| Formula | Space group | System | Method | Remark | Result |
|---|---|---|---|---|---|
| tetragonal Ga3Au4CaSr2 | P-4m2, #115 | neutral interstitial calcium, simulation box of 30 atoms | PBEsol | - | electronic DOS in a window of about ±0.4 eV centered on the Fermi energy 0.474 states/eV per atom |
| rhombohedral Cu2BaSi | R-3m, #166 | neutral silicon vacancy, simulation box of 32 atoms | GAM | - | electronic DOS in a window of about ±0.4 eV centered on the Fermi energy 0.480 states/eV per atom |
| MgCo | Fd-3m | neutral N interstitial, 24-atom cell | EV93 | - | electronic DOS in a window of about ±0.4 eV centered on the Fermi energy 0.885 states/eV per atom; spin polarisation near the Fermi level -56.47 %; max. atomic spin moment ms 1.678 μB |
| InGa3P3Sb | Pmm2 | neutral Sb-on-In antisite, 32-atom cell | PBEsol | - | electronic DOS in a window of about ±0.4 eV centered on the Fermi energy 0.082 states/eV per atom |
| MnNi2Al4 | R-3m | Ag substituting for Ni, 1 in 8 | HSE06 | doubtful: the cells may be in different spin or electronic states, so their differences needn't come from the stated change | electronic DOS in a window of about ±0.4 eV centered on the Fermi energy 0.215 states/eV per atom; spin polarisation near the Fermi level 10.65 %; total spin moment ms of the cell 10.76 μB |
| hexagonal SnTi2 | P63/mmc, #194 | silicon atom occupying a tin lattice site, 1 in every 12 substituted | HSE06 | - | electronic DOS in a window of about ±0.4 eV centered on the Fermi energy 0.433 states/eV per atom |
| BaMg2Ag4Zn | R-3m | neutral Ag vacancy (4-fold site), 32-atom cell | PBEsol | - | electronic DOS in a window of about ±0.4 eV centered on the Fermi energy 0.438 states/eV per atom |
| tetragonal Pd5LaCaP2 | P4/mmm, #123 | - | r²SCAN | - | electronic DOS in a window of about ±0.4 eV centered on the Fermi energy 0.233 states/eV per atom |
| La2IrAu3Al4 | C222 | Ga substituting for Au (4-fold site), 1 in 9 | vdW-DF-C09 | doubtful: the average over energy may be far from the value at the Fermi level itself, and can even change the other way | electronic DOS in a window of about ±0.4 eV centered on the Fermi energy 0.570 states/eV per atom |
| monoclinic GaMn6V5 | C2/m, #12 | - | r²SCAN | doubtful | electronic DOS in a window of about ±0.4 eV centered on the Fermi energy 0.521 states/eV per atom; spin polarisation near the Fermi level 8.27 %; max. atomic spin moment ms 2.871 μB |
| WC-type MoP | - | - | SCAN | - | electronic DOS in a window of about ±0.4 eV centered on the Fermi energy 0.382 states/eV per atom |
| D03 Fe3Si | - | iridium atom occupying an iron lattice site (next to 8 Fe), 1 in every 24 substituted | PBEsol | - | electronic DOS in a window of about ±0.4 eV centered on the Fermi energy 0.961 states/eV per atom; spin polarisation near the Fermi level 17.05 %; total spin moment ms of the cell 35.35 μB; max. atomic spin moment ms 2.490 μB |
| tetragonal SnAlPt5 | P4/mmm, #123 | neutral hydrogen interstitial defect, simulation box of 28 atoms | PBEsol | - | electronic DOS in a window of about ±0.4 eV centered on the Fermi energy 0.409 states/eV per atom |
| CoPdAu2In | P3m1 | neutral Co-on-Au antisite (8-fold site), 30-atom cell | r2SCAN+rVV10 | - | electronic DOS in a window of about ±0.4 eV centered on the Fermi energy 0.477 states/eV per atom; spin polarisation near the Fermi level -2.76 %; total spin moment ms of the cell 2.101 μB; max. atomic spin moment ms 2.142 μB |
| cubic PtRh3 | Pm-3m, #221 | neutral nitrogen interstitial defect, simulation box of 32 atoms | HISS | - | electronic DOS in a window of about ±0.4 eV centered on the Fermi energy 0.998 states/eV per atom |
| orthorhombic Sn3ZnRh4Sr2 | C222, #21 | antimony atom occupying a tin lattice site (5-fold site), 1 in every 9 substituted | r²SCAN | - | electronic DOS in a window of about ±0.4 eV centered on the Fermi energy 0.469 states/eV per atom |
| V5Ga2C3 | R-3m | neutral V vacancy (site 3 of 3), 40-atom cell | PBEsol | - | electronic DOS in a window of about ±0.4 eV centered on the Fermi energy 0.472 states/eV per atom |
| cubic Cu3AsS4 | P-43m, #215 | vanadium atom occupying a copper lattice site, 1 in every 12 substituted | r²SCAN | - | electronic DOS in a window of about ±0.4 eV centered on the Fermi energy 0.311 states/eV per atom |
| Cs3PtO4 | I4/mmm | - | BEEF-vdW | - | electronic DOS in a window of about ±0.4 eV centered on the Fermi energy 0.959 states/eV per atom |
| orthorhombic SnGaAg14 | Amm2, #38 | neutral silver vacancy (site 2 of 7), simulation box of 32 atoms | HSE06 | - | electronic DOS in a window of about ±0.4 eV centered on the Fermi energy 0.259 states/eV per atom |
| monoclinic Mo3Ti2Si4 | P21/c, #14 | - | HSE06 | - | electronic DOS in a window of about ±0.4 eV centered on the Fermi energy 0.492 states/eV per atom |
| orthorhombic MoTa2N3 | Pmc21, #26 | neutral nitrogen vacancy (next to 4 Mo and 1 Ta), simulation box of 24 atoms | HSE06 | - | electronic DOS in a window of about ±0.4 eV centered on the Fermi energy 0.210 states/eV per atom |
| orthorhombic VTaGe | Pnma, #62 | - | HSE06 | - | electronic DOS in a window of about ±0.4 eV centered on the Fermi energy 0.296 states/eV per atom; G_VRH 114.8 GPa; aggregate Young's modulus Y (VRH) 291.8 GPa; VRH Poisson's ratio 0.271 |
| orthorhombic PtW | Amm2, #38 | neutral antisite platinum on the tungsten sublattice (next to 8 Pt and 4 W), simulation box of 36 atoms | PBEsol | - | electronic DOS in a window of about ±0.4 eV centered on the Fermi energy 0.672 states/eV per atom |